Relaxed structures from a DFT study of interstitial Ni in SiC (P63mc)

They can include metastable forms and reference structures, such as a clean host or a free molecule. Learned potentials proposed many of the starting structures, and made any amorphous part.

A periodic cell (C48NiSi48, charge +4), relaxed in HSE06 with forces of up to 0.11 eV/Å left:
97
Lattice="0 0 10.0772 9.2335 5.3309 0 0 10.6619 0" pbc="T T T"
C 4.702 2.714 1.848
C 1.536 7.895 1.847
C 7.605 8.046 1.848
C 0.01 0.006 1.912
C 1.535 2.651 1.91
C 3.082 5.31 1.888
C 6.169 5.348 1.887
C 4.592 8.001 1.887
C 9.225 10.638 1.887
C 3.064 10.665 1.91
C 6.14 10.676 1.888
C 7.715 13.331 1.888
Si 9.068 7.205 2.445
Si 1.541 9.582 2.446
Si 3.241 12.532 2.447
Si 1.541 4.447 2.537
Si 7.689 4.438 2.538
Si 4.642 4.47 2.521
Si 3.092 7.073 2.521
Si 6.119 7.116 2.52
Si 4.623 9.771 2.538
Si 7.672 9.802 2.521
Si 6.192 12.444 2.521
Si 9.223 12.401 2.52
Ni 1.533 0.886 3.311
C 3.078 1.778 4.411
C 4.611 4.441 4.412
C 7.677 4.434 4.423
C 1.536 4.458 4.424
C 3.075 7.111 4.412
C 6.153 7.106 4.411
C 9.226 7.11 4.413
C 1.535 9.768 4.413
C 4.627 9.766 4.423
C 7.694 9.772 4.412
C 6.15 12.436 4.412
C 9.229 12.44 4.412
Si 4.633 2.677 5.047
Si 3.08 5.338 5.045
Si 6.146 5.335 5.046
Si 1.535 7.977 5.045
Si 4.616 7.99 5.044
Si 7.673 8.007 5.045
Si 6.161 10.663 5.045
Si 9.225 10.667 5.044
Si 7.69 13.32 5.046
Si 1.534 2.725 5.09
Si 9.178 5.302 5.092
Si 3.127 10.631 5.09
C 1.538 2.667 6.946
C 3.081 5.328 6.928
C 6.155 5.332 6.928
C 1.539 7.996 6.926
C 4.614 7.993 6.927
C 7.695 7.995 6.926
C 3.079 10.659 6.946
C 6.156 10.665 6.928
C 9.23 10.659 6.927
C 4.615 13.325 6.928
C 7.697 13.324 6.929
C 9.23 15.99 6.947
Si 1.537 0.886 7.566
Si 3.08 3.556 7.566
Si 6.161 3.556 7.553
Si 1.538 6.209 7.551
Si 4.615 6.218 7.563
Si 7.687 6.22 7.567
Si 3.077 8.876 7.566
Si 6.146 8.888 7.552
Si 9.226 8.887 7.566
Si 4.62 11.55 7.566
Si 7.692 11.548 7.563
Si 9.231 14.208 7.567
C 1.539 6.199 9.438
C 6.14 8.893 9.438
C 6.171 14.223 9.44
C 3.08 3.547 9.458
C 4.616 6.218 9.455
C 7.697 6.224 9.459
C 0.006 8.883 9.459
C 3.073 8.883 9.457
C 9.23 8.879 9.457
C 1.539 11.549 9.453
C 7.694 11.549 9.455
C 4.613 11.553 9.458
Si 1.545 7.968 10.041
Si 7.675 8.011 10.041
Si 4.645 13.34 10.042
Si 1.543 2.658 10.07
Si 0.004 5.326 10.075
Si 3.087 5.325 10.075
Si 6.165 5.336 10.075
Si 4.618 7.997 10.076
Si 0.011 10.666 10.069
Si 3.076 10.665 10.07
Si 6.158 10.667 10.076
Si 7.706 13.328 10.076

A periodic cell (C48NiSi48, charge +1, net moment 1 μB), relaxed in DD-RSH-CAM:
97
Lattice="0 0 10.0772 9.2335 5.3309 0 0 10.6619 0" pbc="T T T"
Si 4.617 2.667 0.004
Si 3.081 5.344 0.01
Si 6.138 5.329 0.008
Si 1.536 7.992 0.004
Si 4.623 7.987 0.01
Si 7.688 7.998 0.004
Si 6.167 10.659 0.01
Si 9.228 10.674 0.009
Si 7.683 13.314 0.008
Ni 1.544 11.549 1.333
C 4.639 2.679 1.896
C 1.53 2.752 1.91
C 3.086 5.338 1.897
C 6.149 5.335 1.896
C 9.156 5.293 1.885
C 1.537 7.965 1.896
C 4.616 7.994 1.898
C 7.663 8.013 1.896
C 3.153 10.614 1.918
C 6.164 10.666 1.897
C 9.231 10.662 1.898
C 7.694 13.318 1.897
Si 1.545 4.483 2.542
Si 4.617 4.455 2.533
Si 3.086 7.102 2.532
Si 6.141 7.105 2.532
Si 4.655 9.757 2.543
Si 7.692 9.785 2.532
Si 6.165 12.433 2.533
Si 9.223 12.428 2.532
Si 7.658 15.082 2.536
Si 9.148 7.171 2.602
Si 1.558 9.671 2.601
Si 3.165 12.482 2.603
C 4.612 4.443 4.424
C 7.681 4.435 4.423
C 1.538 4.455 4.428
C 3.078 7.111 4.424
C 6.154 7.105 4.424
C 4.626 9.767 4.429
C 7.696 9.773 4.424
C 6.153 12.436 4.424
C 9.23 12.439 4.423
C 3.083 1.782 4.453
C 9.224 7.11 4.454
C 1.535 9.765 4.452
Si 1.537 2.682 5.05
Si 6.149 5.33 5.049
Si 9.216 5.321 5.048
Si 7.69 13.322 5.049
Si 4.63 2.674 5.061
Si 3.079 5.337 5.051
Si 1.537 7.979 5.061
Si 4.619 7.993 5.052
Si 7.679 8.004 5.061
Si 3.089 10.653 5.05
Si 6.16 10.661 5.052
Si 9.231 10.666 5.051
C 1.537 2.672 6.932
C 4.621 2.668 6.939
C 3.077 5.334 6.935
C 6.149 5.329 6.933
C 9.223 5.325 6.929
C 1.538 7.988 6.938
C 4.617 7.994 6.936
C 7.686 8 6.938
C 3.082 10.658 6.932
C 6.157 10.661 6.935
C 9.231 10.665 6.935
C 7.689 13.323 6.933
Si 1.535 0.887 7.527
Si 3.085 3.561 7.553
Si 6.159 3.556 7.568
Si 1.538 6.214 7.569
Si 4.615 6.22 7.567
Si 7.681 6.223 7.55
Si 3.078 8.875 7.554
Si 6.15 8.887 7.569
Si 9.224 8.892 7.553
Si 7.693 11.55 7.567
Si 4.625 11.554 7.554
Si 9.229 14.203 7.55
C 1.52 0.884 9.393
C 3.096 3.573 9.447
C 7.662 6.227 9.442
C 3.083 8.861 9.449
C 9.214 8.904 9.447
C 4.64 11.558 9.448
C 9.224 14.185 9.443
C 6.155 3.554 9.464
C 1.539 6.219 9.464
C 4.615 6.221 9.461
C 6.154 8.886 9.464
C 7.693 11.549 9.461
Si 1.538 2.755 10.016
Si 9.147 5.282 10.002
Si 3.153 10.618 10.021

A periodic cell (C48NiSi48), relaxed in DD-RSH-CAM:
97
Lattice="0 0 10.0772 9.2335 5.3309 0 0 10.6619 0" pbc="T T T"
Si 4.614 2.665 0.007
Si 3.082 5.343 0.011
Si 6.146 5.33 0.012
Si 1.539 7.995 0.007
Si 4.623 7.991 0.012
Si 7.694 7.998 0.008
Si 6.163 10.66 0.011
Si 9.229 10.672 0.011
Si 7.686 13.32 0.011
Ni 1.53 0.889 1.284
C 4.631 2.676 1.894
C 1.54 2.759 1.93
C 3.081 5.339 1.898
C 6.144 5.331 1.899
C 9.15 5.282 1.931
C 1.537 7.978 1.894
C 4.62 7.989 1.899
C 7.677 8.006 1.895
C 3.155 10.618 1.93
C 6.162 10.66 1.897
C 9.227 10.669 1.899
C 7.687 13.316 1.899
Si 4.612 4.45 2.53
Si 7.662 4.423 2.537
Si 1.536 4.475 2.536
Si 3.082 7.106 2.53
Si 6.148 7.102 2.529
Si 4.641 9.757 2.537
Si 7.693 9.779 2.531
Si 6.156 12.431 2.528
Si 9.224 12.436 2.528
Si 3.126 1.806 2.569
Si 9.179 7.136 2.571
Si 1.534 9.713 2.57
C 3.077 1.778 4.441
C 4.611 4.442 4.425
C 7.678 4.433 4.427
C 1.536 4.458 4.427
C 3.078 7.11 4.425
C 6.155 7.104 4.424
C 9.228 7.109 4.442
C 1.536 9.769 4.442
C 4.628 9.764 4.427
C 7.696 9.772 4.426
C 6.151 12.435 4.424
C 9.229 12.441 4.424
Si 1.537 2.679 5.044
Si 3.076 5.334 5.049
Si 6.151 5.329 5.05
Si 9.219 5.324 5.043
Si 4.619 7.994 5.05
Si 3.088 10.655 5.042
Si 6.158 10.659 5.048
Si 9.232 10.666 5.05
Si 7.689 13.324 5.05
Si 4.619 2.667 5.052
Si 1.537 7.99 5.052
Si 7.688 7.998 5.055
C 1.537 2.671 6.927
C 4.62 2.668 6.934
C 3.077 5.332 6.935
C 6.153 5.331 6.936
C 9.227 5.326 6.925
C 1.537 7.991 6.934
C 4.616 7.994 6.936
C 7.689 7.998 6.937
C 3.081 10.658 6.925
C 6.155 10.662 6.935
C 9.23 10.663 6.937
C 7.692 13.325 6.936
Si 1.538 0.888 7.538
Si 3.081 3.555 7.559
Si 6.158 3.555 7.569
Si 1.538 6.217 7.566
Si 4.616 6.219 7.567
Si 7.692 6.22 7.56
Si 0 8.88 7.56
Si 3.076 8.881 7.559
Si 6.153 8.887 7.567
Si 9.229 8.886 7.561
Si 4.618 11.553 7.558
Si 7.693 11.55 7.566
C 1.539 0.888 9.373
C 3.09 3.571 9.453
C 6.155 3.555 9.463
C 1.54 6.218 9.461
C 4.619 6.222 9.46
C 7.677 6.225 9.454
C 3.084 8.868 9.453
C 6.156 8.886 9.461
C 9.223 8.9 9.455
C 4.634 11.555 9.452
C 7.694 11.55 9.46
C 9.228 14.197 9.454
Si 1.54 2.721 10.045
Si 3.125 10.634 10.045
Si 9.182 15.962 10.045

A periodic cell (C48NiSi48, charge +4), relaxed in DD-RSH-CAM:
97
Lattice="0 0 10.0772 9.2335 5.3309 0 0 10.6619 0" pbc="T T T"
Si 0.006 5.332 0.003
Si 3.089 5.331 0.002
Si 6.167 5.339 0.003
Si 4.62 7.997 0.001
Si 6.163 10.669 0.001
Si 7.708 13.332 0.003
C 1.542 7.891 1.847
C 7.6 8.049 1.843
C 4.703 13.376 1.843
C 1.534 2.652 1.904
C 3.083 5.309 1.885
C 6.175 5.341 1.887
C 4.598 7.997 1.884
C 9.229 10.641 1.885
C 0.028 10.668 1.918
C 3.074 10.662 1.897
C 6.143 10.676 1.884
C 7.715 13.333 1.886
Si 9.066 7.222 2.446
Si 1.554 9.581 2.444
Si 3.246 12.523 2.442
Si 7.697 4.444 2.542
Si 1.545 4.452 2.54
Si 4.642 4.471 2.521
Si 3.096 7.076 2.522
Si 6.122 7.113 2.522
Si 4.628 9.769 2.534
Si 7.675 9.807 2.521
Si 6.194 12.445 2.521
Si 9.225 12.409 2.523
Ni 1.521 0.893 3.32
C 4.611 4.439 4.407
C 7.678 4.433 4.422
C 1.538 4.461 4.42
C 3.076 7.109 4.409
C 6.154 7.104 4.409
C 9.226 7.115 4.41
C 1.54 9.768 4.409
C 4.631 9.761 4.417
C 7.695 9.773 4.408
C 3.067 12.428 4.401
C 6.148 12.435 4.406
C 9.228 12.441 4.408
Si 4.621 2.673 5.044
Si 3.075 5.335 5.048
Si 6.138 5.33 5.048
Si 1.53 7.973 5.048
Si 4.61 7.985 5.046
Si 7.663 8.005 5.049
Si 6.154 10.66 5.046
Si 9.218 10.666 5.048
Si 7.68 13.318 5.049
Si 1.524 2.732 5.097
Si 9.171 5.296 5.097
Si 3.127 10.619 5.092
C -0.001 -0.001 6.949
C 1.54 2.669 6.948
C 3.084 5.329 6.926
C 6.157 5.334 6.925
C 1.538 7.996 6.926
C 4.616 7.992 6.923
C 7.697 7.997 6.924
C 3.082 10.658 6.945
C 6.159 10.665 6.924
C 9.232 10.662 6.925
C 4.616 13.324 6.921
C 7.699 13.324 6.926
Si 3.074 3.555 7.572
Si 6.152 3.555 7.556
Si 1.53 6.207 7.558
Si 4.608 6.215 7.57
Si 7.68 6.218 7.572
Si 3.071 8.872 7.57
Si 6.137 8.886 7.556
Si 9.217 8.887 7.572
Si 1.533 11.545 7.568
Si 4.615 11.547 7.568
Si 7.684 11.547 7.57
Si 9.223 14.206 7.573
C 1.54 6.199 9.437
C 6.139 8.894 9.435
C 6.172 14.224 9.435
C 3.082 3.549 9.457
C 4.619 6.216 9.454
C 7.7 6.223 9.46
C 0.007 8.884 9.461
C 3.074 8.879 9.454
C 9.229 8.881 9.457
C 1.543 11.549 9.452
C 4.618 11.554 9.454
C 7.695 11.55 9.454
Si 1.548 7.97 10.046
Si 7.675 8.016 10.043
Si 4.65 13.344 10.043
Si 0.017 0.011 10.073
Si 1.547 2.663 10.069
Si 3.085 10.665 10.066

A periodic cell (C48NiSi48, charge +2), relaxed in DD-RSH-CAM with forces of up to 0.30 eV/Å left:
97
Lattice="0 0 10.0772 9.2335 5.3309 0 0 10.6619 0" pbc="T T T"
Si 3.081 5.332 0.002
Si 6.155 5.331 0.003
Si 4.619 7.99 0.004
Si 6.16 10.663 0.002
Si 9.23 10.666 0.005
Si 7.695 13.325 0.003
C 1.542 2.676 1.871
C 3.082 5.33 1.893
C 6.157 5.334 1.892
C 1.54 7.973 1.877
C 4.615 7.994 1.893
C 7.676 8.008 1.877
C 3.09 10.656 1.869
C 6.159 10.664 1.892
C 9.232 10.661 1.893
C 4.651 13.346 1.855
C 7.699 13.326 1.892
C 9.228 15.988 1.884
Si 3.127 12.465 2.408
Si 4.621 4.448 2.509
Si 7.687 4.438 2.507
Si 1.54 4.451 2.504
Si 3.08 7.104 2.515
Si 6.149 7.106 2.514
Si 9.199 7.128 2.455
Si 1.542 9.733 2.455
Si 4.626 9.769 2.503
Si 7.693 9.776 2.515
Si 6.163 12.438 2.509
Si 9.229 12.433 2.514
Ni 1.638 0.947 4.171
C 3.185 12.492 4.347
C 7.658 4.421 4.409
C 1.541 4.5 4.409
C 4.608 4.452 4.41
C 3.071 7.125 4.415
C 6.151 7.095 4.412
C 9.191 7.122 4.4
C 1.537 9.727 4.397
C 4.672 9.745 4.408
C 7.707 9.758 4.415
C 6.16 12.424 4.41
C 9.219 12.439 4.412
Si 6.135 5.333 5.05
Si 4.622 7.967 5.049
Si 6.179 10.658 5.05
Si 9.211 10.682 5.049
Si 7.686 13.309 5.05
Si 4.67 2.697 5.067
Si 9.098 5.261 5.134
Si 3.087 5.352 5.05
Si 1.513 7.957 5.062
Si 7.647 7.997 5.063
Si 1.424 2.856 5.162
Si 3.191 10.475 5.16
C 4.622 2.668 6.936
C 3.079 5.333 6.929
C 6.153 5.331 6.929
C 1.534 7.992 6.935
C 4.615 7.99 6.93
C 7.689 7.994 6.935
C 6.159 10.661 6.929
C 9.228 10.662 6.93
C 7.694 13.324 6.929
C 1.531 2.685 6.974
C 9.218 5.322 6.959
C 3.092 10.645 6.975
Si 3.094 3.568 7.576
Si 1.538 6.209 7.569
Si 4.617 6.217 7.57
Si 7.675 6.224 7.583
Si 3.079 8.854 7.59
Si 6.146 8.888 7.568
Si 9.208 8.901 7.591
Si 1.536 11.548 7.562
Si 4.638 11.556 7.576
Si 7.693 11.551 7.57
Si 6.167 14.221 7.567
Si 9.229 14.195 7.582
C 1.54 0.888 9.446
C 6.17 14.223 9.448
C 3.086 3.558 9.457
C 1.54 6.21 9.454
C 4.619 6.218 9.458
C 7.691 6.225 9.463
C 0.003 8.878 9.462
C 3.078 8.872 9.465
C 6.149 8.889 9.454
C 9.223 8.89 9.466
C 4.625 11.554 9.457
C 7.696 11.552 9.458
Si 1.537 2.672 10.056
Si 4.636 2.676 10.054
Si 9.229 5.328 10.065
Si 1.538 7.98 10.071
Si 7.681 8.003 10.071
Si 3.084 10.655 10.055

A periodic cell (C48NiSi48, charge +2, net moment 2 μB), relaxed in DD-RSH-CAM with forces of up to 0.38 eV/Å left:
97
Lattice="0 0 10.0772 9.2335 5.3309 0 0 10.6619 0" pbc="T T T"
Si 1.541 2.66 0.001
Si 3.081 5.327 0.007
Si 6.157 5.334 0.007
Si 4.614 7.996 0.007
Si 3.075 10.665 0.001
Si 6.155 10.665 0.007
Si 9.232 10.658 0.007
Si 7.699 13.326 0.007
C 1.539 2.65 1.924
C 4.707 2.717 1.857
C 3.084 5.313 1.9
C 6.17 5.344 1.9
C 1.538 7.891 1.859
C 4.596 8.002 1.9
C 7.604 8.046 1.86
C 9.228 10.64 1.9
C 0.01 10.666 1.92
C 3.065 10.669 1.925
C 6.144 10.675 1.9
C 7.713 13.332 1.9
Si 3.246 1.874 2.453
Si 1.54 4.447 2.547
Si 7.689 4.438 2.547
Si 4.636 4.471 2.534
Si 3.091 7.074 2.534
Si 6.116 7.11 2.534
Si 9.064 7.205 2.452
Si 1.539 9.577 2.451
Si 4.621 9.771 2.547
Si 7.672 9.801 2.534
Si 6.19 12.441 2.534
Si 9.216 12.402 2.534
Ni 1.524 0.879 3.336
C 3.086 1.782 4.421
C 4.615 4.441 4.424
C 7.677 4.432 4.434
C 1.54 4.462 4.434
C 0.001 7.111 4.424
C 3.079 7.112 4.425
C 6.159 7.106 4.424
C 9.23 7.11 4.428
C 1.54 9.768 4.428
C 4.635 9.764 4.434
C 7.699 9.772 4.425
C 6.154 12.437 4.424
Si 1.541 2.731 5.103
Si 4.634 2.675 5.06
Si 3.084 5.338 5.06
Si 6.147 5.333 5.06
Si 9.174 5.297 5.108
Si 1.54 7.976 5.064
Si 4.621 7.989 5.061
Si 7.678 8.006 5.064
Si 3.135 10.63 5.104
Si 6.165 10.663 5.06
Si 9.229 10.668 5.061
Si 7.693 13.318 5.06
C 4.616 2.664 6.94
C 3.082 5.329 6.94
C 6.155 5.333 6.941
C 1.539 7.998 6.944
C 4.615 7.993 6.942
C 7.696 7.995 6.944
C 6.157 10.665 6.94
C 9.231 10.661 6.942
C 7.697 13.325 6.941
C 1.54 2.666 6.958
C 9.232 5.329 6.96
C 3.08 10.662 6.958
Si 3.085 3.56 7.577
Si 1.541 6.21 7.564
Si 4.618 6.218 7.576
Si 7.688 6.22 7.579
Si 3.083 8.878 7.577
Si 6.149 8.89 7.564
Si 9.23 8.891 7.577
Si 1.54 11.55 7.578
Si 4.626 11.552 7.577
Si 7.695 11.55 7.576
Si 6.163 14.219 7.563
Si 9.232 14.208 7.578
C 1.543 0.89 9.469
C 0 3.55 9.473
C 3.083 3.551 9.472
C 6.172 3.563 9.452
C 1.541 6.203 9.453
C 4.618 6.22 9.47
C 7.698 6.224 9.473
C 0.007 8.884 9.473
C 3.075 8.885 9.473
C 6.143 8.893 9.453
C 4.618 11.555 9.472
C 7.697 11.55 9.47
Si 4.641 2.679 10.049
Si 1.54 7.969 10.049
Si 7.672 8.009 10.05
Si 0.007 0.003 10.075
